Relaxed structures from a DFT study of interstitial H in amorphous In-Si oxide (In:Si = 14:1)

They can include metastable forms and reference structures, such as a clean host or a free molecule. Learned potentials proposed many of the starting structures, and made any amorphous part.

A periodic cell (HIn56O92Si4, charge +1), relaxed in r2SCAN:
153
Lattice="12.5791 0 0 0 12.5791 0 0 0 12.5791" pbc="T T T"
In 2.328 10.461 0.014
In 9.603 7.242 0.144
O 6.211 8.769 0.168
O 0.357 9.818 0.191
O 7.563 6.329 0.291
In 8.47 4.274 0.414
O 12.091 4.688 0.638
In 7.583 0.506 0.811
In 0.307 0.65 0.946
O 5.404 0.154 0.952
In 3.635 1.431 1.088
O 11.106 1.896 1.161
O 1.607 2.352 1.209
O 7.634 2.589 1.232
O 7.414 10.755 1.2
O 3.732 6.968 1.336
O 11.125 7.836 1.393
In 0.169 6.472 1.496
O 4.558 3.383 1.578
O 9.703 5.411 1.563
In 5.264 10.632 1.588
O 10.616 10.911 1.595
In 6.436 7.291 1.781
O 3.156 10.227 1.914
In 12.198 9.585 2.252
In 11.171 3.991 2.487
O 8.287 8.124 2.532
O 1.53 5.237 2.636
In 6.419 3.47 2.653
O 8.427 0 2.788
O 1.045 8.037 2.751
O 5.307 8.732 2.797
In 8.929 10.288 2.832
O 3.008 0.845 2.949
In 10.361 0.863 2.91
In 3.518 4.958 2.875
O 5.54 5.622 2.905
O 0.036 0.532 2.97
In 3.148 8.294 2.956
O 9.725 2.757 3.4
O 11.573 5.951 3.421
In 9.956 7.208 3.355
O 0.899 10.836 3.525
In 1.47 2.179 3.561
O 5.257 11.428 3.626
In 3.057 11.538 3.628
O 10.668 9.272 3.793
O 7.707 4.621 3.883
O 6.083 1.924 3.956
O 12.421 3.293 4.124
In 0.84 6.41 4.345
In 6.906 0.015 4.406
O 3.067 3.406 4.446
Si 0.127 11.996 4.443
O 3.023 6.681 4.472
O 7.702 10.442 4.599
O 11.072 12.318 4.593
In 5.7 9.561 4.7
O 3.366 9.705 4.661
In 6.425 5.861 4.894
O 1.321 0.42 5.097
In 8.742 3.305 5.143
In 4.982 2.444 5.638
O 9.658 7.546 5.556
O 5.625 7.64 5.616
O 0.355 8.078 5.649
O 9.9 4.974 5.869
In 11.09 9.212 5.864
In 1.749 9.728 5.918
O 0.062 10.913 5.873
O 8.374 0.196 6.003
O 4.986 4.702 6.029
In 11.667 3.785 6.145
O 0.481 5.375 6.148
O 5.612 0.453 6.282
O 10.199 2.342 6.316
In 2.297 3.953 6.347
O 7.105 3.037 6.418
In 3.863 6.843 6.43
In 10.474 0.36 6.518
Si 9.278 6.313 6.566
O 7.654 6.062 6.673
O 5.983 10.025 6.716
In 8.066 10.661 6.815
O 10.153 10.845 6.947
O 0.747 2.689 7.014
O 3.441 2.268 7.1
In 1.579 0.634 7.189
O 2.751 11.355 7.261
O 2.458 8.398 7.407
In 7.347 1.247 7.547
O 2.558 5.617 7.54
In 0.616 7.074 7.555
In 6.257 4.576 7.779
In 5.021 11.579 7.77
O 12.094 0.293 7.977
O 9.942 6.533 8.044
O 11.667 8.779 8.014
O 8.264 8.908 8.039
In 6.255 8.298 8.071
O 5.066 6.494 8.241
O 7.141 11.842 8.405
O 11.393 4.129 8.466
In 11.633 10.88 8.545
O 6.02 2.529 8.752
In 2.626 9.939 8.908
O 4.696 9.669 9.028
In 0.294 2.915 9.099
O 1.867 1.433 9.216
O 8.8 1.391 9.17
In 3.966 2.111 9.232
O 7.757 4.691 9.255
In 9.857 8.362 9.307
O 4.302 0.019 9.444
In 9.854 4.899 9.484
In 3.204 5.885 9.487
O 1.15 6.919 9.557
O 0.855 10.851 9.654
O 4.198 4.128 9.902
O 10.041 10.765 9.946
H 0.881 5.33 10.092
O 6.522 7.905 10.147
O 1.318 4.449 10.246
In 8.332 12.094 10.153
In 7.516 2.713 10.286
In 0.991 0.169 10.59
O 9.308 6.525 10.733
In 7.133 6.119 10.783
O 2.563 9.17 10.893
In 0.596 8.348 11.04
O 11.147 8.542 11.022
In 4.859 8.878 10.997
O 12.512 2.222 11.079
O 6.959 10.766 11.17
O 6.936 0.964 11.298
O 9.427 3.412 11.251
O 3.955 6.835 11.277
In 5.167 12.461 11.324
O 4.029 1.842 11.593
O 6.647 4.194 11.649
In 10.536 1.621 11.726
O 11.895 12.383 11.805
In 4.653 3.798 11.967
In 10.727 10.572 12.043
O 4.395 10.654 12.104
O 9.248 12.577 12.099
O 8.899 9.205 12.232
In 1.032 3.725 12.299
O 1.464 6.99 12.448
Si 7.427 9.829 12.396
O 2.05 12.531 12.453
O 2.898 4.833 12.556
Si 2.999 6.47 12.568

A periodic cell (HIn56O92Si4, charge +1), relaxed in HSE06:
153
Lattice="12.5791 0 0 0 12.5791 0 0 0 12.5791" pbc="T T T"
In 2.327 10.465 0.016
In 9.53 7.219 0.23
O 6.209 8.78 0.173
O 0.376 9.793 0.185
O 7.522 6.304 0.307
In 8.449 4.245 0.414
O 12.118 4.679 0.685
In 7.576 0.509 0.805
O 5.407 0.144 0.962
In 0.309 0.665 0.954
In 3.641 1.438 1.113
O 11.102 1.889 1.168
O 1.613 2.351 1.207
O 7.603 2.585 1.244
O 7.425 10.744 1.201
O 3.726 6.998 1.314
O 11.13 7.816 1.37
O 9.687 5.378 1.541
In 0.177 6.479 1.504
O 4.554 3.381 1.596
In 5.279 10.625 1.582
O 10.599 10.847 1.556
In 6.419 7.294 1.784
O 3.18 10.211 1.896
In 12.197 9.575 2.228
In 11.175 4.011 2.503
O 8.32 8.093 2.489
O 1.551 5.279 2.645
In 6.399 3.44 2.674
O 8.432 0.005 2.783
O 1.042 8.044 2.757
O 5.311 8.733 2.799
In 8.933 10.291 2.819
O 2.988 0.833 2.95
In 10.351 0.896 2.918
In 3.519 4.95 2.894
O 5.528 5.626 2.903
O 0.024 0.57 2.97
In 3.144 8.287 2.952
O 9.734 2.782 3.398
O 11.574 5.968 3.421
In 9.985 7.242 3.378
O 0.897 10.88 3.442
In 1.464 2.174 3.58
O 5.261 11.416 3.626
In 3.059 11.521 3.587
O 10.672 9.274 3.79
O 7.672 4.583 3.895
O 6.057 1.901 3.975
O 12.439 3.321 4.13
In 6.907 0.004 4.407
In 0.844 6.407 4.355
Si 0.127 12.002 4.403
O 3.047 3.42 4.451
O 3.022 6.695 4.482
O 3.349 9.715 4.643
O 7.701 10.431 4.587
O 11.066 12.298 4.551
In 5.702 9.561 4.7
In 6.423 5.856 4.881
O 1.286 0.434 5.102
In 8.765 3.318 5.147
O 9.689 7.537 5.566
O 5.625 7.631 5.574
In 5.008 2.441 5.671
O 0.379 8.076 5.657
O 0.078 10.889 5.795
O 9.927 4.965 5.882
In 11.121 9.217 5.855
In 1.767 9.734 5.926
O 8.366 0.172 6.006
O 5.027 4.689 6.029
In 11.682 3.771 6.161
O 0.488 5.378 6.164
O 5.623 0.451 6.305
O 10.229 2.314 6.26
O 7.141 3.017 6.419
In 2.298 3.951 6.352
In 3.886 6.845 6.42
In 10.47 0.329 6.47
O 7.677 6.044 6.641
Si 9.297 6.303 6.567
O 5.984 10.011 6.723
In 8.069 10.646 6.822
O 10.153 10.822 6.926
O 0.757 2.703 7.047
O 3.454 2.293 7.096
In 1.528 0.615 7.196
O 2.746 11.363 7.265
O 2.471 8.417 7.413
In 7.348 1.235 7.55
O 2.591 5.621 7.524
In 0.651 7.088 7.549
In 6.316 4.581 7.749
In 5.036 11.581 7.78
O 12.068 0.248 7.912
O 11.671 8.788 7.994
O 9.931 6.52 8.058
In 6.245 8.326 8.122
O 8.256 8.905 8.074
O 5.086 6.505 8.218
O 7.151 11.829 8.401
O 11.353 4.078 8.494
In 11.61 10.874 8.561
O 6.015 2.568 8.735
In 2.622 9.961 8.909
O 4.69 9.687 9.047
In 0.306 2.942 9.126
O 1.848 1.424 9.211
O 8.752 1.402 9.168
In 3.963 2.118 9.206
O 7.763 4.71 9.268
In 9.873 8.343 9.293
O 4.337 0.052 9.437
In 9.854 4.9 9.517
In 3.234 5.888 9.468
O 1.167 6.906 9.544
O 0.86 10.904 9.618
O 4.131 4.104 9.931
O 10.035 10.827 9.952
H 0.902 5.359 10.109
O 6.478 7.88 10.173
In 8.318 12.114 10.162
In 7.495 2.716 10.281
O 1.28 4.459 10.283
In 0.982 0.178 10.61
In 7.154 6.12 10.796
O 9.325 6.524 10.775
O 11.19 8.62 10.936
O 2.547 9.194 10.883
In 0.611 8.328 11.04
In 4.842 8.886 11.013
O 12.509 2.219 11.089
O 6.974 10.772 11.18
O 6.913 0.972 11.298
O 9.406 3.395 11.262
O 3.921 6.847 11.26
In 5.15 12.479 11.335
O 4.027 1.832 11.63
O 6.627 4.192 11.636
In 10.539 1.625 11.748
O 11.894 12.383 11.828
In 4.642 3.785 11.972
In 10.736 10.557 12.018
O 9.229 0.039 12.099
O 4.393 10.664 12.097
O 8.894 9.177 12.215
In 1.034 3.728 12.318
O 1.452 6.971 12.442
Si 7.436 9.825 12.394
O 2.03 12.52 12.458
O 2.908 4.836 12.57
Si 2.992 6.469 12.563

A periodic cell (HIn56O92Si4, charge -1), relaxed in r2SCAN:
153
Lattice="12.5791 0 0 0 12.5791 0 0 0 12.5791" pbc="T T T"
Si 3.011 6.514 0.002
O 2.938 4.876 0.052
In 9.669 7.256 0.077
In 2.363 10.562 0.097
O 6.221 8.792 0.189
O 0.373 9.879 0.238
O 7.602 6.368 0.259
In 8.477 4.305 0.402
O 12.11 4.684 0.628
In 7.628 0.528 0.822
In 0.311 0.713 0.904
O 5.454 0.232 0.995
In 3.645 1.469 1.073
O 11.098 1.896 1.148
O 1.617 2.4 1.192
O 7.64 2.611 1.203
O 7.437 10.778 1.212
O 3.719 7.053 1.341
O 11.147 7.832 1.392
O 9.719 5.444 1.543
In 0.191 6.46 1.5
O 4.571 3.392 1.578
In 5.291 10.697 1.626
O 10.599 10.884 1.601
In 6.462 7.319 1.769
O 3.183 10.277 1.965
In 12.197 9.582 2.259
In 11.175 3.994 2.453
In 6.422 3.453 2.633
O 1.527 5.215 2.642
O 8.284 8.14 2.561
O 8.46 0.016 2.814
O 5.545 5.636 2.836
O 1.056 8.035 2.771
O 5.33 8.77 2.791
O 0.053 0.505 2.94
O 3.009 0.853 2.919
In 3.52 4.966 2.865
In 8.938 10.293 2.858
In 10.395 0.92 2.956
In 3.167 8.323 2.978
O 9.663 2.805 3.321
In 9.963 7.192 3.317
O 11.588 5.942 3.414
In 1.478 2.19 3.516
O 0.902 10.814 3.509
O 5.264 11.455 3.66
In 3.056 11.579 3.675
O 10.675 9.255 3.805
O 7.689 4.619 3.852
O 6.106 1.919 3.96
O 12.359 3.178 4.06
In 6.918 0.012 4.423
O 3.08 3.378 4.42
In 0.863 6.411 4.351
O 3.057 6.661 4.441
Si 0.132 11.967 4.428
O 7.693 10.438 4.615
O 11.087 12.314 4.588
In 5.689 9.561 4.716
O 3.367 9.742 4.659
In 6.39 5.86 4.841
O 1.357 0.36 5.088
In 8.72 3.303 5.115
O 9.64 7.498 5.515
O 5.612 7.627 5.545
In 4.984 2.433 5.634
O 0.328 8.002 5.73
O 0.043 10.865 5.84
O 9.932 4.922 5.867
In 11.071 9.164 5.884
In 1.736 9.7 5.911
O 8.339 0.17 6.04
O 4.973 4.68 5.992
O 0.57 5.21 6.02
O 10.221 2.247 6.109
In 11.685 3.692 6.128
O 5.564 0.423 6.296
In 2.314 3.932 6.339
O 7.102 3.009 6.414
In 3.886 6.794 6.448
In 10.454 0.308 6.536
Si 9.251 6.26 6.513
O 7.643 5.973 6.572
O 5.94 10.008 6.743
In 8.024 10.65 6.848
O 10.116 10.821 6.939
O 0.767 2.642 7.034
O 3.461 2.275 7.107
In 1.562 0.589 7.21
O 2.608 8.351 7.189
O 2.684 11.277 7.353
In 7.273 1.212 7.565
O 2.551 5.586 7.585
In 0.567 6.944 7.626
In 6.256 4.591 7.768
In 4.911 11.527 7.809
O 12.095 0.203 7.971
O 9.812 6.517 8.012
O 11.579 8.794 8.018
In 6.218 8.312 8.132
O 8.232 8.903 8.064
O 5.166 6.477 8.188
O 11.168 3.697 8.426
O 7.087 11.814 8.432
In 11.618 10.832 8.566
H 12.161 5.963 8.693
O 6.022 2.553 8.757
In 2.536 9.579 8.942
O 8.779 1.366 9.139
In 0.383 3.052 9.135
O 4.636 9.637 9.073
O 1.869 1.408 9.212
In 3.957 2.153 9.246
O 7.784 4.693 9.24
In 9.854 8.325 9.297
In 9.916 4.9 9.418
O 4.358 0.085 9.457
O 1.599 7.569 9.452
In 2.956 5.806 9.614
O 0.834 10.711 9.718
O 4.241 4.177 9.891
O 10.025 10.756 9.964
In 8.329 12.096 10.148
O 6.514 7.936 10.203
In 7.542 2.735 10.267
O 1.401 4.463 10.27
In 0.982 0.116 10.537
In 7.144 6.126 10.745
O 9.338 6.519 10.687
O 12.522 2.22 11.076
In 0.628 8.458 11.116
O 11.154 8.528 11.06
In 4.837 8.907 11.067
O 2.654 9.259 11.109
O 6.984 10.78 11.184
O 6.975 0.99 11.303
O 9.428 3.419 11.256
O 3.965 6.829 11.288
In 5.196 12.514 11.338
O 4.065 1.887 11.597
O 6.665 4.219 11.644
In 10.555 1.644 11.691
O 11.905 12.379 11.782
In 4.665 3.855 11.955
O 9.273 0.01 12.094
In 10.711 10.597 12.056
In 1.064 3.774 12.227
O 8.904 9.211 12.25
O 4.469 10.745 12.18
O 2.056 0.019 12.421
O 1.455 6.982 12.434
Si 7.437 9.844 12.412

A periodic cell (HIn56O92Si4, charge -1), relaxed in HSE06:
153
Lattice="12.5791 0 0 0 12.5791 0 0 0 12.5791" pbc="T T T"
O 2.927 4.875 0.048
Si 2.996 6.512 0.002
In 9.614 7.235 0.132
In 2.369 10.556 0.105
O 6.218 8.794 0.189
O 0.396 9.859 0.238
O 7.578 6.349 0.269
In 8.452 4.284 0.407
O 12.128 4.675 0.673
In 7.615 0.529 0.819
In 0.313 0.716 0.915
O 5.455 0.219 1.008
In 3.653 1.474 1.101
O 11.098 1.887 1.159
O 1.621 2.389 1.191
O 7.617 2.607 1.218
O 7.442 10.763 1.212
O 3.713 7.078 1.319
O 11.151 7.815 1.368
O 9.705 5.418 1.526
In 0.199 6.465 1.505
O 4.563 3.393 1.596
In 5.304 10.688 1.623
O 10.585 10.831 1.57
In 6.457 7.324 1.773
O 3.205 10.26 1.953
In 12.199 9.576 2.239
In 11.175 4.011 2.471
O 8.31 8.118 2.538
O 1.557 5.259 2.639
In 6.4 3.415 2.654
O 8.463 0.019 2.807
O 5.541 5.643 2.83
O 1.057 8.043 2.774
O 5.337 8.774 2.787
In 8.939 10.291 2.845
O 0.045 0.536 2.942
O 2.99 0.837 2.92
In 3.527 4.962 2.905
In 10.386 0.938 2.956
In 3.173 8.311 2.978
O 9.683 2.815 3.336
In 9.995 7.225 3.331
O 11.594 5.96 3.408
O 0.904 10.854 3.441
In 1.477 2.182 3.535
In 3.061 11.559 3.64
O 5.269 11.441 3.663
O 10.682 9.26 3.798
O 7.652 4.565 3.866
O 6.069 1.888 3.973
O 12.38 3.204 4.058
In 0.877 6.415 4.348
In 6.919 0.002 4.426
O 3.064 3.385 4.426
Si 0.137 11.975 4.394
O 3.063 6.671 4.457
O 3.354 9.746 4.644
O 7.697 10.435 4.606
O 11.085 12.302 4.554
In 5.699 9.558 4.713
In 6.388 5.849 4.825
O 1.33 0.375 5.093
In 8.753 3.319 5.13
O 9.687 7.496 5.523
O 5.606 7.617 5.481
In 5.007 2.43 5.664
O 0.352 8.009 5.73
O 0.063 10.848 5.776
O 9.98 4.923 5.863
In 11.101 9.181 5.873
In 1.758 9.709 5.921
O 8.333 0.166 6.04
O 5.006 4.658 5.979
O 0.613 5.202 6.002
O 10.253 2.247 6.105
In 11.719 3.689 6.129
O 5.573 0.423 6.323
O 7.138 2.993 6.415
In 2.332 3.94 6.355
In 10.451 0.295 6.486
O 7.688 5.95 6.518
Si 9.289 6.254 6.505
In 3.915 6.811 6.46
O 5.952 9.993 6.749
In 8.032 10.646 6.856
O 10.116 10.818 6.91
O 3.471 2.29 7.104
O 0.782 2.657 7.065
In 1.527 0.574 7.215
O 2.618 8.361 7.2
O 2.687 11.283 7.354
In 7.271 1.209 7.571
O 2.594 5.597 7.598
In 0.6 6.964 7.604
In 6.317 4.606 7.727
In 4.924 11.525 7.816
O 12.074 0.18 7.912
O 9.804 6.501 8.022
O 11.572 8.822 8.002
O 5.264 6.488 8.116
O 8.242 8.916 8.104
In 6.234 8.341 8.179
O 7.099 11.808 8.427
O 11.168 3.717 8.458
H 12.173 5.963 8.598
In 11.593 10.843 8.579
O 6.013 2.6 8.741
In 2.532 9.591 8.947
O 8.728 1.385 9.147
O 4.631 9.646 9.085
O 1.848 1.386 9.216
In 3.955 2.153 9.221
In 0.362 3.031 9.154
O 7.783 4.706 9.257
In 9.88 8.302 9.283
In 9.899 4.893 9.44
O 4.394 0.11 9.45
O 1.582 7.58 9.455
In 2.856 5.773 9.654
O 0.837 10.748 9.685
O 4.134 4.144 9.928
O 10.024 10.837 9.971
O 6.472 7.911 10.229
In 8.312 12.119 10.158
In 7.511 2.738 10.271
O 1.31 4.47 10.3
In 0.978 0.109 10.565
O 9.355 6.518 10.714
In 7.155 6.125 10.757
O 11.172 8.599 11
O 12.506 2.205 11.09
In 0.629 8.461 11.123
In 4.815 8.901 11.078
O 2.646 9.279 11.1
O 6.997 10.784 11.191
O 6.948 0.994 11.307
O 9.398 3.401 11.273
O 3.916 6.827 11.267
In 5.177 12.523 11.351
O 4.062 1.869 11.637
O 6.633 4.221 11.637
In 10.549 1.646 11.722
O 11.904 12.374 11.811
In 4.64 3.841 11.959
In 10.702 10.592 12.034
O 9.253 0.044 12.1
O 8.895 9.187 12.238
O 4.472 10.747 12.177
In 1.049 3.763 12.251
O 2.04 -0.001 12.43
O 1.44 6.976 12.429
Si 7.439 9.837 12.408

A periodic cell (HIn56O92Si4, charge +1), relaxed in r2SCAN:
153
Lattice="12.5791 0 0 0 12.5791 0 0 0 12.5791" pbc="T T T"
O 2.965 4.869 0.049
O 6.193 8.778 0.152
O 0.35 9.799 0.182
O 7.447 6.279 0.327
In 9.447 7.266 0.293
In 8.419 4.25 0.389
O 12.14 4.671 0.579
In 7.572 0.496 0.791
O 5.387 0.133 0.9
In 0.294 0.654 0.922
In 3.629 1.408 1.019
O 11.07 1.921 1.15
O 1.611 2.344 1.166
O 7.405 10.757 1.18
O 7.681 2.56 1.283
O 3.818 7.071 1.281
O 11.117 7.82 1.386
O 9.685 5.362 1.513
In 0.159 6.465 1.455
O 4.575 3.334 1.551
In 5.249 10.612 1.554
O 10.605 10.886 1.575
In 6.343 7.271 1.779
O 3.148 10.203 1.89
In 12.195 9.578 2.237
In 11.149 3.963 2.375
O 8.341 8.073 2.405
O 1.566 5.297 2.597
In 6.417 3.452 2.663
O 1.039 8.038 2.732
O 8.425 0 2.771
In 3.515 4.886 2.847
O 5.315 8.745 2.799
In 8.923 10.286 2.798
O 0.018 0.517 2.938
O 3.02 0.802 2.889
In 10.341 0.882 2.909
O 5.504 5.58 2.929
In 3.149 8.275 2.96
O 11.564 5.91 3.402
In 9.978 7.215 3.399
In 1.519 2.128 3.504
O 9.81 2.774 3.533
O 0.895 10.84 3.525
O 5.263 11.419 3.598
In 3.064 11.509 3.595
O 10.655 9.275 3.793
O 7.688 4.597 3.917
O 6.062 1.916 3.966
O 12.487 3.287 3.951
In 0.848 6.434 4.308
In 6.9 0.015 4.387
O 3.049 3.383 4.428
Si 0.114 12.008 4.431
O 3.009 6.698 4.504
O 7.713 10.44 4.578
O 11.069 12.366 4.601
In 5.702 9.56 4.694
O 3.364 9.699 4.653
In 6.382 5.807 4.95
O 1.292 0.461 5.078
In 8.724 3.324 5.226
O 9.669 7.534 5.579
O 5.606 7.63 5.568
O 0.336 8.086 5.624
In 4.978 2.434 5.662
In 11.715 3.756 5.83
O 9.943 4.973 5.913
In 11.075 9.231 5.864
In 1.736 9.739 5.898
O 0.054 10.932 5.859
O 8.383 0.255 5.972
O 4.913 4.66 6.068
O 0.48 5.358 6.09
O 5.605 0.438 6.267
In 2.313 3.985 6.336
O 10.251 2.428 6.448
In 10.471 0.408 6.528
O 7.067 3.062 6.462
In 3.844 6.891 6.475
Si 9.268 6.3 6.591
O 7.655 6.04 6.668
O 5.998 10.024 6.701
In 8.069 10.672 6.797
O 10.142 10.88 6.923
O 0.672 2.765 7.033
O 3.396 2.273 7.099
In 1.559 0.628 7.166
O 2.743 11.354 7.22
O 2.409 8.418 7.414
In 7.332 1.243 7.538
In 0.6 7.096 7.523
O 2.524 5.64 7.56
In 5.018 11.572 7.756
In 6.088 4.572 7.901
O 12.089 0.287 7.959
O 11.63 8.784 7.982
O 8.272 8.92 8.026
O 9.899 6.513 8.092
In 6.274 8.293 8.056
O 5.099 6.544 8.182
O 7.149 11.842 8.385
In 11.616 10.877 8.525
O 6.001 2.444 8.755
In 2.617 9.974 8.893
O 4.684 9.68 9.001
In 0.436 2.958 9.108
O 11.741 4.649 9.128
O 1.879 1.344 9.166
O 8.813 1.396 9.155
In 3.932 2.121 9.255
O 7.715 4.697 9.27
In 9.824 8.389 9.335
O 4.294 0.006 9.424
H 12.326 5.367 9.484
O 0.963 6.806 9.548
In 9.771 4.993 9.616
In 2.93 5.705 9.596
O 0.832 10.85 9.633
O 4.428 4.222 9.769
O 10.027 10.782 9.928
O 6.519 7.93 10.149
In 8.335 12.101 10.138
In 7.5 2.701 10.258
O 1.729 4.089 10.28
In 0.943 0.162 10.566
In 7.047 6.127 10.803
O 9.214 6.606 10.822
O 2.53 9.147 10.852
O 12.445 2.189 10.993
In 0.582 8.305 11.015
O 11.158 8.595 10.977
In 4.816 8.849 10.958
O 9.409 3.426 11.219
O 3.921 6.813 11.214
O 6.941 10.788 11.152
O 6.933 0.966 11.29
In 5.182 12.424 11.278
O 4.029 1.871 11.528
In 10.517 1.619 11.694
O 6.651 4.157 11.653
O 11.881 12.369 11.822
In 4.647 3.817 11.919
In 10.734 10.546 12.024
O 9.241 0.005 12.088
O 4.368 10.63 12.066
In 1.088 3.717 12.224
O 8.878 9.218 12.194
Si 7.405 9.835 12.369
O 2.042 12.527 12.419
O 1.494 7.003 12.451
Si 3.037 6.504 12.568
In 2.31 10.449 12.565

A periodic cell (HIn56O92Si4, charge +1), relaxed in HSE06:
153
Lattice="12.5791 0 0 0 12.5791 0 0 0 12.5791" pbc="T T T"
O 2.967 4.872 0.066
O 6.184 8.801 0.16
O 0.361 9.773 0.182
O 7.43 6.282 0.329
In 9.416 7.256 0.327
In 8.392 4.24 0.391
O 12.155 4.667 0.63
In 7.561 0.499 0.787
O 5.39 0.118 0.913
In 0.289 0.655 0.937
In 3.629 1.397 1.045
O 11.07 1.913 1.158
O 1.61 2.331 1.172
O 7.413 10.753 1.188
O 7.639 2.562 1.273
O 3.802 7.116 1.25
O 11.115 7.806 1.374
O 9.673 5.342 1.488
In 0.163 6.473 1.474
O 4.559 3.318 1.577
In 5.26 10.603 1.551
O 10.591 10.837 1.553
In 6.331 7.28 1.769
O 3.166 10.192 1.878
In 12.192 9.572 2.223
In 11.143 3.983 2.39
O 8.35 8.054 2.412
O 1.594 5.341 2.607
In 6.395 3.413 2.676
O 1.038 8.048 2.743
O 8.428 0.009 2.768
O 5.315 8.747 2.795
In 8.925 10.289 2.795
O 0.009 0.549 2.946
O 2.997 0.792 2.897
In 10.334 0.901 2.914
In 3.514 4.865 2.873
O 5.49 5.579 2.896
In 3.15 8.265 2.962
O 11.571 5.932 3.402
In 10.004 7.247 3.404
In 1.509 2.123 3.53
O 9.804 2.788 3.503
O 0.894 10.878 3.459
O 5.268 11.407 3.602
In 3.068 11.493 3.562
O 10.661 9.28 3.793
O 7.662 4.561 3.9
O 6.03 1.889 3.979
O 12.493 3.309 3.956
In 0.862 6.436 4.319
In 6.903 0.008 4.391
O 3.02 3.395 4.442
Si 0.117 12.011 4.403
O 3.01 6.716 4.528
O 3.351 9.711 4.637
O 7.713 10.437 4.574
O 11.063 12.339 4.566
In 5.711 9.558 4.69
In 6.389 5.818 4.889
O 1.259 0.473 5.093
In 8.764 3.35 5.208
O 5.609 7.618 5.49
O 9.707 7.525 5.581
O 0.356 8.085 5.637
In 5.004 2.43 5.69
In 11.759 3.745 5.848
O 0.073 10.909 5.799
O 10.005 4.963 5.911
In 11.104 9.239 5.857
In 1.757 9.74 5.905
O 8.377 0.227 5.981
O 4.974 4.641 6.024
O 0.524 5.36 6.104
O 5.619 0.439 6.291
O 10.285 2.399 6.377
O 7.129 3.034 6.437
In 2.332 3.987 6.362
In 10.47 0.383 6.481
In 3.897 6.878 6.475
O 7.707 5.98 6.592
Si 9.309 6.283 6.576
O 5.998 10.008 6.71
In 8.073 10.666 6.803
O 10.144 10.863 6.908
O 3.412 2.285 7.098
O 0.691 2.779 7.07
In 1.536 0.613 7.181
O 2.743 11.359 7.231
O 2.433 8.429 7.414
In 7.338 1.239 7.542
In 0.643 7.111 7.514
O 2.593 5.64 7.58
In 6.236 4.606 7.79
In 5.032 11.573 7.763
O 12.071 0.264 7.905
O 11.634 8.803 7.97
O 5.229 6.536 8.103
O 9.887 6.501 8.093
In 6.271 8.344 8.126
O 8.269 8.93 8.063
O 7.161 11.835 8.383
In 11.596 10.885 8.54
O 6.009 2.529 8.714
In 2.606 9.982 8.892
O 4.671 9.699 9.026
In 0.418 2.935 9.134
O 11.698 4.607 9.12
O 1.873 1.339 9.177
O 8.767 1.415 9.158
In 3.953 2.132 9.236
O 7.727 4.721 9.286
In 9.85 8.374 9.306
O 4.352 0.051 9.412
H 12.288 5.318 9.459
O 0.946 6.814 9.528
In 2.855 5.658 9.639
O 0.838 10.901 9.597
In 9.764 5 9.651
O 4.314 4.173 9.855
O 10.027 10.84 9.939
In 8.323 12.125 10.146
O 6.46 7.918 10.19
In 7.471 2.715 10.256
O 1.605 4.125 10.328
In 0.938 0.164 10.593
In 7.052 6.131 10.811
O 9.218 6.615 10.838
O 2.5 9.17 10.847
O 11.177 8.646 10.919
O 12.422 2.159 10.998
In 0.58 8.289 11.024
In 4.777 8.851 10.983
O 9.385 3.42 11.233
O 3.859 6.821 11.193
O 6.954 10.806 11.168
O 6.91 0.981 11.286
In 5.168 12.437 11.291
O 4.026 1.841 11.571
O 6.626 4.17 11.647
In 10.511 1.626 11.723
In 4.63 3.791 11.944
O 11.88 12.357 11.853
In 10.731 10.541 12.011
O 9.219 0.044 12.089
O 4.356 10.64 12.059
O 8.871 9.204 12.195
In 1.078 3.712 12.269
O 1.468 6.978 12.446
Si 7.409 9.841 12.373
O 2.019 12.511 12.435
Si 3.018 6.504 12.567
In 2.302 10.447 12.575
